Simulation summary

According to r²SCAN+rVV10, (001)-oriented polar orthorhombic Hf0.5Zr0.5O2 (space group Pca2_1) between short-circuited (110)-oriented molybdenum electrodes (8 cation planes thick, ordered alloy, bcc Mo strained to fit the film, abrupt single-domain model, polarization counted from cubic fluorite, polarized from bottom to top, with one O vacancy between cation planes 1 and 2 from the bottom, on a site that is fourfold in the bulk, one per 79 Å², neutral cell, planes counted from the interface that the polarization points away from) (remark: not checked against measurements; the defect is spread over several sites) has an out-of-plane polar off-centering of cations relative to anions in cation plane 2 of 0.26 angstrom, an out-of-plane polar off-centering of cations relative to anions in cation plane 3 of 0.29 angstrom, an out-of-plane polar off-centering of cations relative to anions in cation plane 4 of 0.30 angstrom, an out-of-plane polar off-centering of cations relative to anions in cation plane 5 of 0.30 angstrom, an out-of-plane polar off-centering of cations relative to anions in cation plane 6 of 0.30 angstrom and an out-of-plane polar off-centering of cations relative to anions in cation plane 7 of 0.30 angstrom.